With ωB97X-D3(BJ), we obtain for the gas-phase proton-transfer ligand exchange between WOCl₄ and CH₃C(O)OH forming WO(CH₃C(O)O)Cl₃ + HCl an interatomic distance R(W-O) of the newly created bond in the first product of 2.04 Å, a Mayer bond order between the newly bonded W and O atoms in the first product of 1.09, a net atomic charge of W in the first product by Hirshfeld partitioning of 0.71 e, a r_H–Cl (new bond in product 2) of 1.28 Å and a Mayer bond order between the newly bonded H and Cl atoms in the second product of 0.99.

With r²SCAN+rVV10//rev-vdW-DF2, we obtain for the reaction 5 Mo(N(CH3)2)4(g) + 3/2 Si2H6(g) → Mo5Si3(s) + 29/2 HN(CH3)2(g) + 11/2 CH3NCH2(g) (remark: this method missed its lab check, putting depositions too far uphill) a ΔE_elec of reaction of -5.38 eV, a Gibbs free energy change at 200 °C for gaseous reactants and products each at 1 bar of -14.82 eV, a Gibbs free energy change at 300 °C for gaseous reactants and products each at 1 bar of -16.84 eV and a Gibbs free energy change at 400 °C for gaseous reactants and products each at 1 bar of -18.82 eV.